{"formula": "Si dangling bond (backed by two N and one O) with B in place of the Si near the interface of Si4O5N2 on Si(001)", "case": "z = 4.1 Å into amorphous Si4O5N2, with z = 0 at interface 1", "xc": "HISS", "remark": "one site in one model; shallow levels aren't counted", "equilibrium charge state for any Fermi level position in the Si gap [e]": 0.00}
{"formula": "an O vacancy near the interface of SiO2 on Si(001) (model 3)", "case": "2.7 Å into the amorphous SiO2 from interface 1, at a site bonded to 2 Si", "xc": "HISS", "remark": "one site in one model; shallow levels aren't counted", "equilibrium charge state for any Fermi level position in the Si gap [e]": 0.00}